DFT results

We ran r²SCAN on AcCuNb2O7 in P2/m and found that its enthalpy of formation is -2.82 eV atom⁻¹.

We ran GGA-PBE on CuFe2S6 in Pnnm and found that its crystallographic density D_x is 4.67 g/cm³, its energy above the lowest-energy combination of other phases is 63 meV atom⁻¹, its E_coh is 3.86 eV atom⁻¹ and its Fermi-level density of states is 0.41 per eV per atom.